DFT results

1. Ru (space group P63/mmc), cleavage through a sheet of Zr on Ru sites in the (0001) plane, 3.95 Zr per nm² or 1 per 4 primitive cells of the plane, neutral cell, cut between atomic planes 2.13 Å apart: r²SCAN (remark: this method missed its lab check) relaxed ΔW_sep per Zr atom (bulk-to-surface E_seg, negative if embrittling) -0.97 eV, relative change in relaxed W_sep vs. the pure crystal -10.7 %
2. cobalt disilicide (space group #225), brittle cleavage along a (111) sheet of Zr solutes occupying Co lattice sites, fluorite prototype, 2.05 Zr/nm² or 1 per 4 primitive cells in the plane, uncharged cell, cleavage between planes with d = 1.53 Å, Si outermost on both fracture surfaces: r²SCAN (remark: not checked against measurements) relaxed ΔW_sep per Zr atom (bulk-to-surface E_seg, negative if embrittling) -2.05 eV, relative change in relaxed W_sep vs. the pure crystal -20.0 %, energy per unit cross-sectional area to cleave into two relaxed surfaces 2.69 J/m^2